BaCaZn (110) in C2/m, no. 12, slab thickness = 8.5 Å by PET-MAD-S 1.6 (machine-learned potential) -> surface energy 0.45 J/m²
NaYTl2Cl6 in R-3, no. 148 by r2SCAN+SOC -> electron effective mass 0.88 electron masses
Y5ZrSb6 in C2/m by HSE06 (remark: doubtful: it includes the strain energy of another functional's geometry) -> formation energy -1.29 eV per atom
YMn3Al4O12 in Im-3, Ge substituting for Mn, 1 in 6 by HSE06 (remark: not the ground state) -> calculated gap between filled and empty levels 1.813 eV, net spin moment of the cell 21 μB, largest spin moment on one atom 4.558 μB
ordered In0.2Al0.8As0.8Sb0.2 in R3m, no. 160, neutral arsenic on the antimony site (AsSb), 40-site supercell, all Δμ = 0 relative to the elemental phases by HSE06 (remark: doubtful: it includes the strain energy of another functional's geometry) -> formation energy -0.83 eV
Ag4GeSb3Te8 in R-3m, no. 166, neutral missing silver atom (VAg) (site 2 of 2), cell size N_atoms = 32 by r2SCAN-L -> density of states within about 0.4 eV of the Fermi level 0.357 states/eV per atom
Co6PdPt3Ni6 in Fmm2, no. 42 by r2SCAN -> magnetic moment 1.13 μB per atom
PtCuAl in P-3m1, no. 164 by rev-vdW-DF2 -> density of states within about 0.2 eV of the Fermi level 0.308 states/eV per atom
YInSnBr6 (11-20) in P312, no. 149, slab thickness = 11.1 Å by HSE06 -> ionization energy 6.42 eV
ordered Mg0.75Hg0.25Te0.5Se0.5 in Cmm2, no. 35 by WC -> hole mass (harmonic mean over directions) 0.299 m_e, shear modulus (Hill average) 11.73 GPa, Young's modulus (Hill average) 32.25 GPa, highest zone-centre vibration of the computed cell 291.4 cm⁻¹, energy of mixing from Mg3HgTe4 and Mg3HgSe4 in the P-43m structure 14.80 meV/atom, Poisson's ratio (Hill average) 0.374
CuIn2AsTe2 in I-4m2, no. 119 by PET-OMat-S (machine-learned potential) -> formation energy -0.27 eV per atom
ordered Hf0.8Zr0.2C (100) in I4/m, no. 87, slab thickness = 14.6 Å by PBEsol -> surface energy 2.66 J/m²